First-principles data

- Ba$_{4}$CaB$_{3}$N$_{6}$ (space group No. 229), (110) face, Ba$_{2}$CaBN$_{2}$-terminated, with 2 N beneath: r2SCAN vacuum work function 2.56 eV
- TlAlGeS$_{3}$ (space group No. 11), F-for-S substitution, on the 2e position, fractional coordinates 0.59, 0.25, 0.91: r2SCAN with HSE06 band edges no. of unpaired e⁻ (charge +1) 0.00, no. of unpaired e⁻ (charge 0) 1
- 1T-TiSe$_{2}$, (0001) face, Se-terminated, with Ti beneath: r2SCAN+rVV10 surface energy per unit area 0.18 J m⁻²
- hexagonal Y2O2S (space group P-3m1), O vacancy: DD-RSH-CAM (+2/+1) thermodynamic transition level above the valence band edge 2.51 eV, (+2/+1) thermodynamic transition level below the conduction band edge 2.37 eV, (+1/0) thermodynamic transition level above the valence band edge 3.33 eV, (+1/0) thermodynamic transition level below the conduction band edge 1.56 eV, (0/−1) thermodynamic transition level above the valence band edge 4.44 eV, (0/−1) thermodynamic transition level below the conduction band edge 0.44 eV